Calculated properties

crystal & space group & theory & calculated VBM–CBM gap [eV] \\
\hline
Pt6Al7InSi & P1 & HSE06 hybrid DFT & 0.00 \\